Simulation summary

1. TiNiCuGa in F-43m: r2SCAN meta-GGA permittivity at 633 nm (ε1) 6.5, permittivity at 633 nm (ε2) 13
2. Ca2Os3B5 in C2: r2SCAN meta-GGA permittivity at 633 nm (ε1) 9.6, permittivity at 633 nm (ε2) 11
3. BaPdCuGa2 in P4/nmm: r2SCAN meta-GGA permittivity at 633 nm (ε1) -12, permittivity at 633 nm (ε2) 12
4. AlNi5Sc6 in Cmmm: r2SCAN meta-GGA permittivity at 633 nm (ε1) 1.6, permittivity at 633 nm (ε2) 8.7
5. MgPdZn4 in F-43m: r2SCAN meta-GGA permittivity at 633 nm (ε1) 7.5, permittivity at 633 nm (ε2) 32
6. Co3Al in Fm-3m: r2SCAN meta-GGA permittivity at 633 nm (ε1) -18, permittivity at 633 nm (ε2) 15
7. In4ZnAu3Ba2 in P-4m2: r2SCAN meta-GGA permittivity at 633 nm (ε1) -13, permittivity at 633 nm (ε2) 19
8. AuIr4Sc5 in P4/mmm: r2SCAN meta-GGA permittivity at 633 nm (ε1) -8.6, permittivity at 633 nm (ε2) 11
9. WTiN2 in P4/mmm: r2SCAN meta-GGA permittivity at 633 nm (ε1) -25, permittivity at 633 nm (ε2) 7.4
10. Y2Rh4Ge3 in Cmce: r2SCAN meta-GGA permittivity at 633 nm (ε1) 3.8, permittivity at 633 nm (ε2) 20
11. Ti6O2N in Pnnm: r2SCAN meta-GGA permittivity at 633 nm (ε1) 4.8, permittivity at 633 nm (ε2) 21
12. AlMgLaCa in F-43m: r2SCAN meta-GGA permittivity at 633 nm (ε1) -1.5, permittivity at 633 nm (ε2) 27